Computed values

Na2YScSe2S2 (P2/m, No. 10) was studied in WC (remark: doubtful: it includes the strain energy of another functional's geometry), where its alloy formation enthalpy from the P2/m parent compounds Na2YScSe4 and Na2YScS4 equals 4.411 meV/atom.